Computed values

With RPBE, we obtain for Fe-doped Σ9 (114)[1-10] symmetric tilt grain boundary in bcc Mo (one solute atom per 0.84 nm²) (remark: only its sign in r2SCAN was checked against measurements) a Rice-Wang change in the work of separation per solute atom (negative if embrittling) (solute at its most stable site on either fracture surface) of 0.12 eV.
Calculations on an isolated pair of neutral Li and Y atoms (lowest electronic state found, the interaction energy over the bare nuclei's repulsion) with scalar-relativistic r²SCAN (remark: not checked against measurements) yield a screening function (0.35 Å apart) of 0.156, a screening function (0.4 Å apart) of 0.130, a screening function (0.45 Å apart) of 0.108, a screening function (0.5 Å apart) of 0.0892, a screening function (0.6 Å apart) of 0.0630 and a screening function (0.7 Å apart) of 0.0461.
Calculations on wurtzite ZnO with 4.17% of the anions replaced by S (stress-free, Zn48O46S2 cell) with PBEsol (remark: not checked against measurements) yield a longitudinal sound speed along c at open circuit of 6.34 km/s.
Calculations on Al_Hf in monoclinic hafnium dioxide in P2_1/c (charge -1, C1 symmetry, atom: the defect's Al, with 6 O as neighbours) with PBEsol at r²SCAN's lattice yield a single-atom (Einstein) wavenumber (stiffest axis, with all other atoms held) of 386 cm-1.
With r²SCAN+rVV10, we obtain for the polar Pca2₁ phase of Hf0.5Zr0.5O2 with 3.12 cat.% Mg and compensating vacancies on 1.56% of O sites ((001) film at 0% biaxial strain, one quasi-random Zr16Hf15MgO63 cell, uniform polarization reversal through the tetragonal structure) (remark: this method missed its lab check; real films switch at far lower fields) an intrinsic coercive field from the path's steepest slope (forward) of 11.3 MV/cm and an intrinsic coercive field from the path's steepest slope (backward) of 10.6 MV/cm.
With harmonic transition-state theory on rev-vdW-DF2, we obtain for the reaction Nb(Cp)* → Nb(cyclo[CCHCHCHCH])* + H* on Si-terminated NbSi2(10-12) (remark: this method missed its lab check on barriers; the barrier may be too low, as DFT didn't follow the whole path) a log10 of the forward rate constant in s⁻¹ (200 °C) of -2.4, a log10 of the forward rate constant in s⁻¹ (300 °C) of 0.1, a log10 of the forward rate constant in s⁻¹ (400 °C) of 2.0 and a log10 of the backward rate constant in s⁻¹ (300 °C, per site at unit coverages) of 1.5.
With scalar-relativistic r²SCAN, we obtain for the phosphorus–tellurium neutral-atom pair in isolation (lowest electronic state found, positive if the Te end is positive) a dipole moment (0.25 Å apart) of 4.17 D, a dipole moment (0.3 Å apart) of 4.55 D, a dipole moment (0.35 Å apart) of 4.09 D, a dipole moment (0.4 Å apart) of 1.14 D, a dipole moment (0.45 Å apart) of -2.36 D and a dipole moment (0.5 Å apart) of -1.61 D.
Calculations on Cr substituting for Al at the (110) antiphase boundary in nickel monoaluminide in Pm-3m (with a shift of 1/2[1-11], after sliding sideways from the ideal structure) with PBEsol on r²SCAN geometries (remark: not checked against measurements) yield a segregation energy (on the site nearest the fault plane, negative if bound) of -0.094 eV.
With r²SCAN+rVV10, we obtain for Hf(NMe2)4 adsorbed on β-Si3N4(0001) with 6.0 F and 6.0 NH per nm² (coverage 0.67 per nm², intact) a net Bader charge on the adsorbate of 0.05 e and a vacuum level shift on adsorption of -0.08 eV.
Calculations on gaseous Ge(OH)2 with PBE0-D3(BJ) yield a shortest Ge-O distance (centre to ligand) of 1.772 Å, a longest Ge-O distance (centre to ligand) of 1.797 Å, an intrinsic atomic orbital charge on the central Ge of 0.86 e and a Bader charge on the central Ge of 1.28 e.
Calculations on an In atom (bonded to 6 O; 3.61 Å from the defect) at interstitial H (charge -1; as H on metal; nearest metals In at 1.8 Å, In at 2.2 Å, In at 2.8 Å, In at 3.4 Å and In at 3.5 Å) in In2O3 in the amorphous phase with LAK on r²SCAN geometries (remark: such values missed their lab check, which had only other elements; a learned potential made the glass; usually not the lowest form at this charge; the sign means little, as η is near 1) yield a quadrupole coupling C_Q of ¹¹⁵In of -179 MHz.
Calculations on a vacancy on Si's site in 4H-SiC in P63mc (4H polytype, hexagonal (h) Si site, charge +2, no free-carrier scattering, 1e20 defects/cm³) with HSE06 (partly with r²SCAN force constants) + T-matrix and Boltzmann transport (remark: the same calculation in r2SCAN missed its lab check on dopants that give free carriers; the defect's scattering is probably a little low; the change in the bonds probably reaches beyond the atoms calculated; from a small supercell, whose images affect the defect strongly; a lower structure may have been missed; this charge state may not be the stable one) yield a lattice thermal conductivity at 300 K (perpendicular to c) of 139 W/(m K) and a lattice thermal conductivity at 300 K (along c) of 127 W/(m K).